Calculated properties

compound & space group & system & method & remark & result \\
\hline
Hg4CdSe2Te3 & I-4m2 & - & Stillinger-Weber (force field) & - & Voigt–Reuss–Hill shear modulus 16.90 GPa; isotropic Young's modulus in the Voigt–Reuss–Hill (VRH) scheme 45.15 GPa; elastic constant C11 70.40 GPa; elastic constant C12 29.67 GPa; elastic constant C13 37.26 GPa; elastic constant C33 62.28 GPa \\
Co4MoTi5 & P4/mmm & - & HISS & - & N(E) within ~0.4 eV of EF 0.581 states/eV per atom \\
ZnSiSb2 & I-42d & - & r²SCAN+D4 & - & calculated smallest direct gap 1.030 eV \\
LaCu2P2 & I4/mmm & (100) surface, 3.9 Å film & DFT (PBEsol) & - & N(E) within ~0.2 eV of EF 0.353 states/eV per atom \\
Ge9Si5 & Cm & P substituting for Si (site 2 of 5), 1 in 15 & DFT (r2SCAN) & - & lattice constant a 17.14 Å; b lattice parameter 3.963 Å; c 9.651 Å; mean distance between the dopant and its 4 nearest neighbours 2.414 Å; relative variation of the volume per atom -0.110 % \\
Bi2UO6 & P-3m1 & (11-20) surface, 3.9 Å thick film & DFT (PBEsol) & - & E_surf 0.39 J m⁻² \\
Al4N3P & P3m1 & - & DFT (PBEsol) & - & N(E) within ~0.4 eV of EF 0.091 states/eV per atom \\
Ga2Ni4Sr & I4/mcm & - & PBEsol+DMFT & - & calculated energy band gap 0.00 eV \\
SnTe2 & P-3m1 & (0001) surface, 5.7 Å film & DFT (PBEsol) & - & workfunction 5.52 eV \\
TiTaN & P3m1 & Zr substituting for Ti, 25% Zr & DFT (r2SCAN) & - & lattice constant a 3.062 Å; c 4.906 Å; mean distance between the dopant and its 3 nearest neighbours 2.208 Å; relative variation of the volume per atom 3.847 % \\
CuAu5 & P-62m & (10-10) surface, 12.7 Å thick film & PET-OMat-S (machine-learned potential) & - & E_surf 0.89 J m⁻² \\
1T-PtS2 & - & Pt-site Fe (FePt), doped with 16.7% iron & r²SCAN+rVV10 & - & lattice constant a 3.531 Å; c 5.013 Å; mean distance between the dopant and its 6 nearest neighbours 2.304 Å; relative variation of the volume per atom -3.362 % \\
NiVO4 & C2/m & (001) surface, 6.0 Å film & DFT (r2SCAN) & - & IP 7.04 eV \\
Ga2Ni5Sb & I4/mmm & (100) surface, 9.3 Å thick film & SevenNet-0 (machine-learned potential) & - & E_surf 1.16 J m⁻² \\
ZnAg2Mg & Fm-3m & (110) surface, 11.3 Å thick film & BLYP & doubtful: it includes the strain energy of another functional's geometry & E_surf 0.41 J m⁻² \\
PtMg2SrSi & I4mm & Pt-site Au (AuPt), 1 in every 5 substituted & DFT (r2SCAN) & - & substitution energy 0.49 eV \\